First-principles data

Within r²SCAN, Sc2Ir3AuZn2 (P4/mmm) (no spin) is found to have a volume of 15.5 Å³/atom.